We ran r²SCAN+rVV10 on polar orthorhombic (Pca21) Hf0.5Zr0.5O2 with Ca on 6.25% of the cation sites and compensating vacancies on 3.12% of the O sites ((001) film at 0% biaxial strain, one quasi-random Hf15Zr15Ca2O62 cell, uniform polarization reversal with oxygen crossing the cation planes, through Pbcm) (remark: this method missed its lab check; real films switch at far lower fields) and found that its Ec (intrinsic, max. path slope, forward) is 18.1 MV/cm and its intrinsic coercive field for backward switching, from the steepest slope of the energy path is 18.1 MV/cm.